Computed values

Task: estimate the PBE+D3(BJ) result for Pb substituting for Cd (next to 8 Cd and 2 Sb) in Cd6SnSb (P4/mmm) (16.7% Pb).
Answer: density of electronic states g(E) within roughly 0.4 eV on either side of the Fermi level 0.420 states/eV per atom

Q: What does LDA give for a two-dimensional structure of HfSnSe₂Te₂ (No. 6) (1-layer) (remark: doubtful)?
A: The density of electronic states g(E) within roughly 0.2 eV on either side of the Fermi level is 0.229 states/eV per atom.

Task: estimate the PBEsol result for gamma-TiCu.
Answer: unit-cell parameter a 3.082 angstrom, c-axis length 5.843 angstrom, calculated density 6.668 g/cm^3, average nearest-neighbor distance 2.569 angstrom and smallest interatomic separation 2.529 angstrom
As measured, TiCu (P4/nmm) has a = 3.12, c = 5.92 Å (B11). As measured, TiCu (amorphous) has a density of 6.25 g/cm³.

Task: estimate the rev-vdW-DF2 result for FeCoP₂S₆ (No. 5).
Answer: unit-cell parameter a 5.788 angstrom, lattice constant b 10.06 angstrom, c-axis length 6.540 angstrom, calculated density 3.386 g/cm^3, average nearest-neighbor distance 2.114 angstrom and conventional-cell β 108.1 deg

Q: What does PBEsol give for Ti substituting for Zr (site 1 of 2) in Zr2VN3 (P-3m1) (25% Ti)?
A: The density of electronic states g(E) within roughly 0.4 eV on either side of the Fermi level is 0.570 states/eV per atom, the net spin magnetic moment per cell is 0.000 μ_B and the largest single-site spin moment (m_max) is 0.000 μ_B.

Q: What does r2SCAN give for BePbAsP (No. 160) (remark: doubtful: the cell and its end members may not have kept one structure)?
A: The energy of mixing ΔE_mix (reference states: BePbAs₂ and BePbP₂, both in space group R3m) is 23.82 meV/atom.

Task: estimate the PBEsol result for the (110) surface of Co2PtCu (Pmmm) (4.2 Å film).
Answer: E_surf 2.0 J m-2

Q: What does r2SCAN give for neutral Vac_B (site 1 of 2) in ZrNb₃B₈ (No. 191) (supercell of 24 atoms)?
A: The average outward displacement of the defect's nearest neighbors is 0.026 angstrom and the displacement d_max of the most displaced host atom is 0.044 angstrom.

Task: estimate the PBEsol result for GaSn₇Ge₈ (No. 8) (dopants on nearby sites) (remark: doubtful).
Answer: density of electronic states g(E) within roughly 0.4 eV on either side of the Fermi level 0.190 states/eV per atom and binding energy E_b of the defect pair (negative for attraction) 0.312 eV

Task: estimate the PBE result for the (010) surface of HfZrO4 (P21/m) (3.6 Å film) (remark: doubtful: it includes the strain energy of another functional's geometry).
Answer: E_surf 0.8 J m-2

Task: estimate the LDA result for the (110) surface of GeSiO4 (C2221) (5.1 Å film).
Answer: ionization energy 8.8 eV

Task: estimate the LDA result for a two-dimensional structure of ScNbS₄ (No. 10) (2-layer slab).
Answer: density of electronic states g(E) within roughly 0.2 eV on either side of the Fermi level 0.119 states/eV per atom